Calculated properties

- Ru impurity at the Σ5 (210)[001] symmetric tilt grain boundary in face-centered cubic Ir, substituting on the most open Ir site, one solute atom per 0.83 nm²: r²SCAN (remark: this method missed its lab check) segregation energy relative to a substitutional site in bulk Ir (negative = favorable segregation) 0.21 eV